Ba3Au2Sn4 (C2/m) | r2SCAN | electrons per atom (filled shells, Ba 5p) 6.0 | band centre from the Fermi level (filled shells, Ba 5p) -13.85 eV | electrons per atom (filled shells, Au 5d) 9.7 | band centre from the Fermi level (filled shells, Au 5d) -4.52 eV | electrons per atom (filled shells, Sn 5s) 1.6 | band centre from the Fermi level (filled shells, Sn 5s) -7.20 eV
SnGeTe2 (Pm) | r2SCAN+rVV10 | electrons per atom (filled shells, Sn 5s) 1.8 | band centre from the valence band top (filled shells, Sn 5s) -6.58 eV | electrons per atom (filled shells, Sn 5p) 2.0 | electrons per atom (filled shells, Ge 4s) 1.9 | band centre from the valence band top (filled shells, Ge 4s) -7.85 eV | electrons per atom (filled shells, Ge 4p) 2.2
La2Pd4CuGe3 (P-4m2) | r2SCAN | electrons per atom (filled shells, La 5d) 2.1 | band centre from the Fermi level (filled shells, La 5d) -2.44 eV | electrons per atom (filled shells, La 4f) 0.2 | band centre from the Fermi level (filled shells, La 4f) -1.97 eV | electrons per atom (filled shells, Pd 4d) 9.2 | band centre from the Fermi level (filled shells, Pd 4d) -3.51 eV
Cs3NaPu2Cl9 (P-3m1) | r2SCAN+U | electrons per atom (filled shells, Cl 3p) 5.5 | band centre from the Fermi level (filled shells, Cl 3p) -5.21 eV
Rb2TlMn2Cl7 (I4/mmm) | r2SCAN+U+rVV10 | electrons per atom (filled shells, Rb 4p) 6.0 | band centre from the valence band top (filled shells, Rb 4p) -9.18 eV | electrons per atom (filled shells, Tl 6s) 2.0 | band centre from the valence band top (filled shells, Tl 6s) -3.09 eV | electrons per atom (filled shells, Tl 6p) 0.7 | electrons per atom (filled shells, Mn 3d) 5.2
Zr5TaN6 (C2/m) | r2SCAN | electrons per atom (filled shells, Zr 4d) 2.5 | band centre from the Fermi level (filled shells, Zr 4d) -4.40 eV | electrons per atom (filled shells, Ta 5d) 3.3 | band centre from the Fermi level (filled shells, Ta 5d) -4.32 eV | electrons per atom (filled shells, N 2p) 4.1 | band centre from the Fermi level (filled shells, N 2p) -5.63 eV
Sc3HfAu4 (R-3m) | r2SCAN | electrons per atom (filled shells, Sc 3d) 1.8 | band centre from the Fermi level (filled shells, Sc 3d) -2.47 eV | electrons per atom (filled shells, Hf 5d) 3.1 | band centre from the Fermi level (filled shells, Hf 5d) -2.92 eV | electrons per atom (filled shells, Au 5d) 9.5 | band centre from the Fermi level (filled shells, Au 5d) -5.35 eV
C4H16In2N2Sb2Se7 (C2/c) | r2SCAN+rVV10 | electrons per atom (filled shells, N 2p) 3.1 | band centre from the valence band top (filled shells, N 2p) -8.29 eV | electrons per atom (filled shells, H 1s) 0.6 | band centre from the valence band top (filled shells, H 1s) -6.11 eV | electrons per atom (filled shells, In 5s) 1.0 | band centre from the valence band top (filled shells, In 5s) -5.80 eV
YNb6Sn6 (Immm) | r2SCAN | electrons per atom (filled shells, Sn 5p) 2.7 | band centre from the Fermi level (filled shells, Sn 5p) -2.76 eV
yttrium scandate (P63cm) | r2SCAN | electrons per atom (filled shells, Y 4d) 1.2 | band centre from the valence band top (filled shells, Y 4d) -2.15 eV | electrons per atom (filled shells, Sc 3d) 1.2 | band centre from the valence band top (filled shells, Sc 3d) -2.54 eV | electrons per atom (filled shells, O 2p) 5.0 | band centre from the valence band top (filled shells, O 2p) -1.78 eV
Ti4InSb (C2/m) | r2SCAN | electrons per atom (filled shells, Ti 3d) 3.0 | band centre from the Fermi level (filled shells, Ti 3d) -1.35 eV | electrons per atom (filled shells, In 5s) 1.2 | band centre from the Fermi level (filled shells, In 5s) -6.23 eV | electrons per atom (filled shells, In 5p) 2.6 | band centre from the Fermi level (filled shells, In 5p) -2.74 eV
MgRuPtGa (F-43m) | r2SCAN | electrons per atom (filled shells, Ga 4p) 2.5 | band centre from the Fermi level (filled shells, Ga 4p) -3.87 eV
RbBiCl4 (C2/c) | r2SCAN+rVV10 | electrons per atom (filled shells, Rb 4p) 6.0 | band centre from the valence band top (filled shells, Rb 4p) -8.93 eV | electrons per atom (filled shells, Bi 6s) 2.0 | band centre from the valence band top (filled shells, Bi 6s) -8.80 eV | electrons per atom (filled shells, Bi 6p) 1.8 | electrons per atom (filled shells, Cl 3p) 5.5
Mg4AgAu5 (P4/mmm) | r2SCAN | electrons per atom (filled shells, Ag 4d) 9.9 | band centre from the Fermi level (filled shells, Ag 4d) -4.59 eV | electrons per atom (filled shells, Au 5d) 9.8 | band centre from the Fermi level (filled shells, Au 5d) -4.92 eV
Ti2CrCoIr2Ga2 (P-4m2) | r2SCAN | electrons per atom (filled shells, Ti 3d) 2.9 | band centre from the Fermi level (filled shells, Ti 3d) -2.65 eV | electrons per atom (filled shells, Cr 3d) 5.1 | band centre from the Fermi level (filled shells, Cr 3d) -2.51 eV | electrons per atom (filled shells, Co 3d) 7.8 | band centre from the Fermi level (filled shells, Co 3d) -2.22 eV
Y5Rh4Sn (P4/mmm) | r2SCAN | electrons per atom (filled shells, Sn 5p) 2.8 | band centre from the Fermi level (filled shells, Sn 5p) -2.49 eV